Calculations on O-deficient t-Hf0.25Zr0.75O2 (P42/nmc) with 1.56% of O sites vacant and uncompensated (zero pressure, one Zr24Hf8O63 SQS) with r2SCAN (remark: not checked against measurements) yield a mean electronic dielectric constant of 5.17.
With r2SCAN, we obtain for monoclinic (P21/c) ZrO2 with S on 3.12% of the anion sites (unstrained Zr32O62S2 supercell) (remark: not checked against measurements) a mean electronic dielectric constant of 5.12.
With HSE06, we obtain for O-deficient, Mg-doped monoclinic Hf0.5Zr0.5O2 (P21/c), 3.12% of cation sites holding Mg and 1.56% of O sites empty for charge neutrality (zero pressure, one Zr16Hf15MgO63 SQS) (remark: not checked against measurements) a mean electronic dielectric constant of 4.33.
With PBEsol, we obtain for monoclinic (P21/c) ZrO2 with Er on 18.8% of the cation sites and compensating vacancies on 4.69% of the O sites (stress-free, one quasi-random Zr26Er6O61 cell) (remark: not checked against measurements) a mean electronic dielectric constant of 5.02.
Calculations on P42/nmc tetragonal Hf0.5Zr0.5O2, Ba on 3.12% of cation sites, compensating O vacancies on 1.56% of O sites (polar-phase (001) in-plane lattice, ε_∥ = -1%, this phase in its lowest-energy epitaxial orientation, single quasirandom Zr16Hf15BaO63 supercell) with PBEsol (remark: not checked against measurements; the tetragonal cell is distorted, and is tetragonal only on average) yield a mean electronic dielectric constant of 5.33.
Calculations on polar orthorhombic (Pca21) ZrO2 with La on 3.12% of the cation sites, Ga on 3.12% of the cation sites and compensating vacancies on 1.56% of the O sites (stress-free, one quasi-random Zr30LaGaO63 cell) with r2SCAN (remark: not checked against measurements) yield a mean electronic dielectric constant of 5.01.
Calculations on Hf0.5Zr0.5O2 in space group Pca2₁ (No. 29) (zero pressure, one Hf16Zr16O64 SQS) with r2SCAN (remark: not checked against measurements) yield a mean electronic dielectric constant of 4.88.
Calculations on P21/c HfO2 co-doped with 3.12% Ta on the cation sublattice and 1.56% N on the anion sublattice (zero pressure, one Hf31TaO63N SQS) with PBEsol (remark: not checked against measurements) yield a mean electronic dielectric constant of 5.05.
With PBEsol, we obtain for tetragonal (P42/nmc) Hf0.5Zr0.5O2 with V on 6.25% of the cation sites and N on 3.12% of the anion sites (stress-free, one quasi-random Hf15Zr15V2O62N2 cell) (remark: not checked against measurements; the tetragonal cell is distorted, and is tetragonal only on average; the cell is held, and may deform if free) a mean electronic dielectric constant of 5.60.
Calculations on tetragonal (P42/nmc) HfO2 with Cr on 6.25% of the cation sites and compensating vacancies on 1.56% of the O sites (stress-free, one quasi-random Hf30Cr2O63 cell) with r2SCAN (remark: not checked against measurements; the tetragonal cell is distorted, and is tetragonal only on average) yield a mean electronic dielectric constant of 4.68.
With HSE06, we obtain for polar orthorhombic (Pca21) ZrO2 with In on 6.25% of the cation sites and Nb on 6.25% of the cation sites (stress-free, one quasi-random Zr28In2Nb2O64 cell) (remark: not checked against measurements) a mean electronic dielectric constant of 4.73.
Calculations on P42/nmc tetragonal Hf0.5Zr0.5O2, Ba on 6.25% of cation sites, compensating O vacancies on 3.12% of O sites (polar-phase (001) in-plane lattice, ε_∥ = +2%, this phase in its lowest-energy epitaxial orientation, single quasirandom Hf15Zr15Ba2O62 supercell) with r2SCAN+rVV10 (remark: not checked against measurements; the tetragonal cell is distorted, and is tetragonal only on average) yield a mean electronic dielectric constant of 4.77.
With r2SCAN, we obtain for tetragonal ZrO2 in P42/nmc with Al at 6.25% and Ge at 3.12% of the cation sites and O vacancies at 1.56% of the O sites for charge neutrality (zero pressure, one Zr29Al2GeO63 SQS) (remark: not checked against measurements; the tetragonal cell is distorted, and is tetragonal only on average) a mean electronic dielectric constant of 4.89.
Calculations on C-doped polar orthorhombic ZrO2 (Pca2₁) with C on 6.25% of cation sites (zero pressure, one Zr30C2O64 SQS) with PBEsol (remark: not checked against measurements) yield a mean electronic dielectric constant of 5.33.
Calculations on P42/nmc tetragonal ZrO2, Y on 18.8% of cation sites, compensating O vacancies on 4.69% of O sites (zero pressure, one Zr26Y6O61 SQS) with HSE06 (remark: the tetragonal cell is distorted, and is tetragonal only on average; nearer to cubic than to tetragonal) yield a mean electronic dielectric constant of 4.50.
Calculations on P42/nmc tetragonal Hf0.5Zr0.5O2, Mg on 3.12% of cation sites, compensating O vacancies on 1.56% of O sites (polar-phase (001) in-plane lattice, ε_∥ = -3%, this phase in its lowest-energy epitaxial orientation, single quasirandom Zr16Hf15MgO63 supercell) with LDA (remark: not checked against measurements) yield a mean electronic dielectric constant of 5.34.